Simulation summary

Within HSE06, a neutral interstitial B atom in ScPtZn (space group #63) (calculated in a cell of 36 atoms) is found to have a D(E) averaged from about 0.4 eV below to about 0.4 eV above E_F of 0.389 states/eV per atom.
Bi at the Y position (site 2 of 2) in Y₃SnTe₂ (space group #12) (1 of 15 replaced) was studied in PBEsol, where its D(E) averaged from about 0.4 eV below to about 0.4 eV above E_F equals 0.343 states/eV per atom.
Zn at the Cu position in UAuCu₄ (space group #216) (6.25% Zn doping) was studied in LDA (remark: not the ground state), where its D(E) averaged from about 0.4 eV below to about 0.4 eV above E_F equals 1.443 states/eV per atom, its spin polarization ratio near the Fermi energy equals 72.79 %, its total magnetic moment per cell equals 5.235 μ_B and its max. atomic spin moment m_s equals 1.371 μ_B.
Within r2SCAN, Gd₃Pd₃CdSn₂ (space group #38) is found to have a D(E) averaged from about 0.4 eV below to about 0.4 eV above E_F of 0.535 states/eV per atom, a spin polarization ratio near the Fermi energy of -3.36 % and a max. atomic spin moment m_s of 6.873 μ_B.
Ni substituting for V (12-fold site) in V3B2 (space group P4/mbm) (8.33% Ni) was studied in LDA, where its D(E) averaged from about 0.4 eV below to about 0.4 eV above E_F equals 0.520 states/eV per atom.
Pt₂CuGa (space group #69) was studied in SG4, where its D(E) averaged from about 0.4 eV below to about 0.4 eV above E_F equals 0.260 states/eV per atom.
Within PBEsol, Pd₂Co₂Ni₂Si₃ (space group #38) is found to have a D(E) averaged from about 0.4 eV below to about 0.4 eV above E_F of 0.770 states/eV per atom.
Within r²SCAN+SOC, Bi at the As position in Rh₂AsSb (space group #14) (25% Bi doping) is found to have a D(E) averaged from about 0.4 eV below to about 0.4 eV above E_F of 0.440 states/eV per atom.